Simulation summary

Within PBEsol, Pd9Ni2Au (P4/mmm) (at 12 GPa) is found to have a lattice parameter a of 3.779 Å, a c of 11.28 Å, a calculated density of 13.12 g/cm³, an average nearest-neighbor distance of 2.632 Å, a minimum distance from Pd to its nearest neighbors of 2.622 Å and a first-shell Pd bond distance (max.) of 2.747 Å.

Within HSE06, H₉Li₂MgNi₃ (P-3m1, trigonal) (-1.5% equibiaxial strain in (0001)) is found to have a computed band gap of 0.00 eV.

Within r2SCAN, B₄UW (Cmmm, orthorhombic) (+3% equibiaxial strain in (001)) (remark: doubtful) is found to have a magnetic moment of 0.34 μB/atom.

Within PBEsol, ordered Ba₀.₈Ca₀.₂O (I4/m, tetragonal) is found to have a computed band gap of 2.03 eV.